First-principles data

[MACE-MPA-0 (machine-learned potential)] La2NiS4 in I4/mmm: mean atomic volume = 23 Å³/atom
[GFN1-xTB (tight binding)] rhombohedral Ti4VCN4 in R3m: lowest zone-center optical phonon frequency (negative if imaginary) = 91.59 cm-1
[RPBE] orthorhombic Ag5NiSn2 in Pmm2, uniaxial strain ε = +2.4% along [001] (remark: doubtful): strain energy per atom = 1.949 meV per atom
[MEAM (force field)] CoNi3 in Cmmm, +1% biaxial strain in the (001) plane: mean atomic volume = 11 Å³/atom
[GGA-PBE] rhombohedral Au4SnIn in R3, under an applied pressure of 8 GPa: electronic density of states near the Fermi level (within about 0.2 eV) = 0.295 states/eV per atom
[GGA-PBEsol] tetragonal In3GaSe4 in I-42m: formation energy from the elements = -0.4 eV atom⁻¹
[GGA-PBEsol] monoclinic Al5As4Sb in Cm: mean atomic volume = 24 Å³/atom
[PBE0@PBE] rhombohedral LiPO3 in R3m: computed band gap = 5.8 eV